Simulation summary

PET-OMAD-S (machine-learned potential) predicts that Y2Si3Ge (#20) has a ΔH_f of -0.61 eV/atom.

LAK predicts that NiAgIn4 (#123) has a ΔH_f of -0.07 eV/atom.

SCAN+rVV10 predicts that Ba2GeTe2F2 (#115) has a ΔH_f of -2.35 eV/atom.

DFT-HSE06 gives Ga2Al3P2Bi3 (#160) a ΔH_f of -0.16 eV/atom.

optB86b-vdW predicts that Mg2YAg (#216) has a ΔH_f of -0.20 eV/atom.

DFT-r2SCAN gives BaNbRhAs2 (#119) a ΔH_f of -0.94 eV/atom.

OFR2 predicts that BaSrAlNbO6 (#216) has a ΔH_f of -3.11 eV/atom.

DFT-r2SCAN gives BaAu2O4 (#88) a ΔH_f of -1.22 eV/atom.

DFT-PBEsol gives BaMn2PAs (#107) a ΔH_f of -0.72 eV/atom.

DFT-PBEsol gives Ti4AlC2S (P-6m2) a ΔH_f of -1.08 eV/atom.

DFT-HSE06 predicts that KRbCdFCl3 (#44) has a ΔH_f of -1.96 eV/atom.

PET-MAD-S 1.6 (machine-learned potential) gives Nb4Ru (I4/m) a ΔH_f of -0.15 eV/atom.

DFT-r2SCAN predicts that Sr3ZnAl3Si2 (#189) has a ΔH_f of -0.31 eV/atom.

DFT-PBEsol gives Li2PbCl4 (C2/m) a ΔH_f of -1.55 eV/atom.

MACE-MPA-0 (machine-learned potential) gives Al4SnSb (P4/mmm) a ΔH_f of 0.24 eV/atom.

MS1 gives BaMg2O3 (#71) a ΔH_f of -2.74 eV/atom.

DFT-HSE06 gives Al6Si5 (R-3c) a ΔH_f of 0.11 eV/atom.

optB88-vdW predicts that Sb4SeS (#2) (remark: doubtful: it includes the strain energy of another functional's geometry) has a ΔH_f of -0.04 eV/atom.

DFT (LDA) gives AuBiO2 (P21/m) a ΔH_f of -0.95 eV/atom.

DFT (LDA) predicts that NbTa2C2 (R-3m) has a ΔH_f of -0.68 eV/atom.

DFT (LDA) gives SnPtS3Te (#156) (remark: doubtful: it relaxed to a cell whose proportions differ from the given one's by over 8%) a ΔH_f of -0.44 eV/atom.

SCAN gives SrAgSi (#194) (remark: doubtful: it includes the strain energy of another functional's geometry) a ΔH_f of -0.37 eV/atom.

DFT-r2SCAN gives TaWMoP3 (#146) a ΔH_f of -0.70 eV/atom.

BEEF-vdW gives MoNi2 (#191) a ΔH_f of -0.04 eV/atom.

DFT-r2SCAN gives Lu4Se5S (Pm) a ΔH_f of -2.09 eV/atom.

DFT-PBEsol predicts that CdMg2O3 (#156) has a ΔH_f of -2.06 eV/atom.

DFT-r2SCAN gives KLiPdO2 (C2/m) a ΔH_f of -1.22 eV/atom.

Measurements on Mg2Ge (Fm-3m) find a formation enthalpy of -0.394 eV/atom. DFT-r2SCAN predicts that magnesium germanide (#129) has a ΔH_f of -0.22 eV/atom.

DFT-PBEsol gives Sn3Si3GeC3 (#8) a ΔH_f of 0.43 eV/atom.

DFT-r2SCAN gives zircon-type LuVO4 (I41/amd) a ΔH_f of -3.25 eV/atom.

r2SCAN+D3(BJ) predicts that Ba2SrMg (#123) (remark: doubtful: it includes the strain energy of another functional's geometry) has a ΔH_f of -0.02 eV/atom.

DFT-HSE06 predicts that WAlSe2S2 (Cmmm) has a ΔH_f of -0.46 eV/atom.